The band of the antisymmetric Ti-O stretch of O bonded to C and Ti (mixed with the O-C stretch of CH3 bonded to O; one mode per cell) at the reacting site after the step Hf-O-H* + Ti(OMe)4 → Hf-O-Ti(OMe)3* + MeOH (earlier: HfCl4 binds at O-H and loses Cl as HCl, then H2O replaces the grafted group's Cl with OH, releasing HCl (three times)) on SiO2(101) (α-cristobalite, 4.9 single silanols/nm²) (lateral cell size 1.6 nm²) was studied in rev-vdW-DF2 (remark: the product may have lower forms), where its average length of the stretching bonds equals 1.791 Å.